formula	case	method	remark	result
a parallel bilayer of MoS2 sliding from AbA BcB to AbA CaC stacking	at -2% biaxial strain, sites lettered from the bottom, anions in capitals	r²SCAN+rVV10	not checked against measurements	strained lattice constant a (fixed at the isolated layer's value at this strain) 3.108 Å; change in the electrostatic potential discontinuity, top-side minus bottom-side vacuum 96.4 mV; half the magnitude of the change in 2D out-of-plane polarization on switching 0.427 pC/m; binding energy per area between adjacent layers 21.98 meV Å⁻²; interlayer sliding barrier 13.25 meV per unit cell; areal sliding energy barrier 1.584 meV Å⁻²
5-layer stack of WSe2 in AbA CaC AbA BaB AcA stacking	site letters run upward through the stack, cations lowercase and anions uppercase	optB86b-vdW	not checked against measurements	lattice const. (fixed to the 1L value) 3.297 Å; binding energy per pair of adjacent layers 24.97 meV Å⁻²; Δφ (electrostatic potential in vacuum, above minus below) -50.8 mV; vertical 2D polarization (up is positive) -0.450 pC/m
R-type BN bilayer whose stacking order changes from Ab Bc to Ab Ca as one layer slides over the other	vertical pressure Pz = 4 GPa, site labels in bottom-up order, uppercase anions	rev-vdW-DF2	not checked against measurements	lattice const. (fixed to the 1L value) 2.509 Å; change in the electrostatic potential discontinuity, top-side minus bottom-side vacuum -487.3 mV; half the magnitude of the change in 2D out-of-plane polarization on switching 2.157 pC/m; monolayer 2D elastic constant C11 290.0 N/m; monolayer 2D elastic constant C12 63.8 N/m
a 5-layer stack of WS2 in AbA BcB CbC BaB AbA stacking	sites lettered from the bottom, anions in capitals	r²SCAN+rVV10	-	lattice const. (fixed to the 1L value) 3.173 Å